Within RPBE, the (010) face of AlGa3P2As2 (Cm) (3.9 Å film) is found to have an electron affinity (EA) of 3.4 eV.

The (010) surface of SnGeO4 (Cmmm) (13.1 Å film) was studied in DFT (PBE), where its electron affinity (EA) equals 6.4 eV.

Within DFT (PBE), the (100) face of LaSH (P4/nmm) (8.1 Å film) is found to have an electron affinity (EA) of 2.9 eV.

Within r2SCAN meta-GGA, the (11-20) face of CrCsS2 (R-3m) (5.5 Å film) is found to have an electron affinity (EA) of 2.7 eV.

The (11-20) surface of GaAlSb2 (R3m) (13.0 Å film) was studied in HSE06@PBE, where its electron affinity (EA) equals 3.8 eV.

Within DFT (PBEsol), the (100) face of HgCd2SSe2 (Imm2) (8.5 Å film) is found to have an electron affinity (EA) of 4.6 eV.

The (001) surface of CaMgSi (Pnma) (8.2 Å film) was studied in DFT-LDA, where its electron affinity (EA) equals 2.7 eV.

The (11-20) surface of GeSi4C (P3m1) (3.6 Å film) was studied in r2SCAN meta-GGA, where its electron affinity (EA) equals 4.5 eV.

Within PBE+D3, a freestanding sheet of β-gallium monosulfide (1 layer) is found to have an electron affinity (EA) of 3.8 eV.

Sn-site Ge (next to 5 S and 1 Se) in a sheet of Sn2S3Se (1 in 12) was studied in HSE06@PBE, where its electron affinity (EA) equals 5.0 eV.

The (001) surface of GeO2 (P43212) (9.1 Å film) was studied in DFT-LDA, where its electron affinity (EA) equals 6.6 eV.

Within DFT (PBE), a freestanding sheet of platinum disulphide (P-3m1) (3 layers) is found to have an electron affinity (EA) of 4.8 eV.

Within WC, a (001) film of PbSe (about 9 Å thick, with Sn for the outermost Pb) is found to have an electron affinity (EA) of 4.1 eV.

Within vdW-DF, the (11-20) face of PdPtK4 (R-3m) (10.7 Å film) is found to have an electron affinity (EA) of 1.5 eV.

Within DFT-LDA, the (010) surface of Ga3AlN4 (Cm) (7.9 Å film) is found to have an electron affinity (EA) of 3.9 eV.

The (10-10) face of Cd2SSe (P6_3mc) (3.7 Å film) was studied in DFT (PBEsol), where its electron affinity (EA) equals 4.0 eV.